First-principles data

Q: What does PBE give for tetragonal SRO327 ((100) biaxial strain, ε = -2.25%)?
A: The magnetization M is 0.31 Bohr magnetons per atom.

Q: What does HSE06 give for MnNb2O6 (space group P42/mnm) (on the lattice of MgNb2O6)?
A: The magnetization M is 0.56 Bohr magnetons per atom.

Q: What does r2SCAN give for AgCoCrO4 (space group Imma)?
A: The magnetization M is 0.29 Bohr magnetons per atom.

In experiments on MnPt3 (Pm-3m), the saturation moment per atom is 1.03 μB (Cu3Au type, 77 K).
Q: What does vdW-DF-C09 give for L12 MnPt3 (space group Pm-3m)?
A: The magnetization M is 1.04 Bohr magnetons per atom.

Q: What does r2SCAN give for Lu4Mn3O10 (space group I4/mmm)?
A: The magnetization M is 0.76 Bohr magnetons per atom.

Task: estimate the PBE+U result for Cs2CuV3F12 (space group C2/m).
Answer: magnetization M 0.11 Bohr magnetons per atom

Task: estimate the PBEsol result for Fe2Au3Ni3 (space group Pmmm).
Answer: magnetization M 0.99 Bohr magnetons per atom

Q: What does PBEsol give for PbRuO4 (space group Cmmm)?
A: The magnetization M is 0.00 Bohr magnetons per atom.

Q: What does AM05 give for MnSe (manganese(II) selenide) (space group P63/mmc) (remark: not the ground state)?
A: The magnetization M is 1.99 Bohr magnetons per atom.

Task: estimate the PBE+U result for EuGeS3 (space group P-1).
Answer: magnetization M 1.40 Bohr magnetons per atom

Q: What does r2SCAN+rVV10 give for NaLiCr2F8 (space group Immm)?
A: The magnetization M is 0.50 Bohr magnetons per atom.

Task: estimate the LDA+U result for brucite-type H2FeO2.
Answer: magnetization M 0.80 Bohr magnetons per atom

Experimentally, SrRuO3 (perovskite) has a saturation moment per atom of 0.32 μB (approximate, ground state).
Q: What does SCAN give for tetragonal monostrontium ruthenate (space group I4/mcm)?
A: The magnetization M is 0.40 Bohr magnetons per atom.

Q: What does revPBE give for Fe7Co6Ni (space group P2/m)?
A: The magnetization M is 2.23 Bohr magnetons per atom.

Task: estimate the PBE+U result for K3CoF5 (space group I4/mcm).
Answer: magnetization M 0.33 Bohr magnetons per atom

Task: estimate the r2SCAN result for CsKCo2F8 (space group P4/nmm).
Answer: magnetization M 0.00 Bohr magnetons per atom

Q: What does r2SCAN give for Hf2NbTiO8 (space group P-42m) (+1.6% uniaxial strain along [001])?
A: The magnetization M is 0.08 Bohr magnetons per atom.

Task: estimate the r2SCAN result for FeCo2Ni4Cu (space group Pmm2).
Answer: magnetization M 1.13 Bohr magnetons per atom

Task: estimate the PBE result for ZrTaCoSi2 (space group I-4m2).
Answer: magnetization M 0.33 Bohr magnetons per atom

Q: What does PBEsol give for MgCrSi (space group C2)?
A: The magnetization M is 0.16 Bohr magnetons per atom.

Task: estimate the PBEsol result for RuIrCo (space group P3m1) (under 12 GPa pressure).
Answer: magnetization M 0.00 Bohr magnetons per atom

Task: estimate the PBE+U result for MnCo3O6 (space group Cmmm).
Answer: magnetization M 0.00 Bohr magnetons per atom

Task: estimate the vdW-DF-C09 result for Co3Pt2Cu3Al8 (space group Pmm2) (remark: doubtful: the smearing may have much effect on the result).
Answer: magnetization M 0.04 Bohr magnetons per atom

Q: What does PBEsol give for CoAg (space group P-6m2)?
A: The magnetization M is 0.85 Bohr magnetons per atom.

Q: What does PBEsol give for FeNiZnPb (space group P4mm) (using the FeNiHgPb cell parameters)?
A: The magnetization M is 0.70 Bohr magnetons per atom.

Q: What does r2SCAN+rVV10 give for barium monoferrite (BaFe2S4) (space group I4/m)?
A: The magnetization M is 0.00 Bohr magnetons per atom.

Task: estimate the PBEsol result for KGdSn2O6 (space group P4/mmm).
Answer: magnetization M 0.70 Bohr magnetons per atom

Task: estimate the PBEsol result for V2GeO4F2 (space group Pnma).
Answer: magnetization M 0.44 Bohr magnetons per atom

Q: What does LDA give for MnCo4Ni3 (space group P-4m2) (+2% strain along [001], no Poisson relaxation)?
A: The magnetization M is 1.37 Bohr magnetons per atom.

Q: What does PBEsol give for GeNiSi (space group F-43m) (on the lattice of CoNiSi)?
A: The magnetization M is 0.00 Bohr magnetons per atom.

Task: estimate the PBEsol result for FeRu (space group Fd-3m) (remark: not the ground state).
Answer: magnetization M 0.77 Bohr magnetons per atom

Task: estimate the PBE result for a two-dimensional structure of Zr2VWSe8 (under an in-plane biaxial strain of +2.4%) (remark: not the ground state; doubtful).
Answer: magnetization M 0.16 Bohr magnetons per atom